Compound & Symmetry & System & Functional & Remark & WF [eV] \\
\hline
MgLaPd$_2$Ge$_2$ & - & (10$\bar{1}$0)-oriented film, approximately 8 Å thick, indexed in the ordered unit cell, with Pt on the outermost Pd sites & PBEsol & - & 3.74 \\
IrSn$_2$(311) slab & No. 225 & film thickness 5.7 Å & HSE06 & - & 4.61 \\
Cu$_3$Si(0001) slab & No. 194 & film thickness 8.1 Å & LDA & doubtful & 5.11 \\
SnTe$_3$(100) slab & No. 129 & film thickness 11.0 Å & r²SCAN+SOC & - & 4.47 \\
Mg$_4$Au$_3$In(10$\bar{1}$0) slab & No. 166 & film thickness 6.8 Å & HSE06 & doubtful: the cells may differ in a second way, such as a distortion that only some of them made, so their differences needn't come from the stated change & 3.87 \\
SnGeTe$_3$(010) slab & No. 46 & film thickness 12.6 Å & HSE12 & doubtful & 4.62 \\
Ti$_3$Ru$_2$Pt(101) slab & No. 123 & film thickness 8.8 Å & HSE06 & - & 3.59 \\
FeZn$_2$(001) slab & No. 63 & film thickness 4.2 Å & HISS & - & 4.47 \\
Ti$_2$AgAl$_3$(11$\bar{2}$0) slab & No. 156 & film thickness 5.8 Å & HSE06 & - & 3.82 \\
Co$_3$Pd & - & (0001)-oriented film, thickness ≈ 8 Å, Ni substituted for the outermost Pd & LDA & - & 5.11 \\
Y2HfGa2 & - & (100) film, about 14 Å thick (on the ordered crystal's own axes), with Pb for the outermost Ga & HSE06 & - & 3.47 \\
YTaN$_2$(010) slab & No. 62 & film thickness 8.0 Å & HSE06 & - & 3.46 \\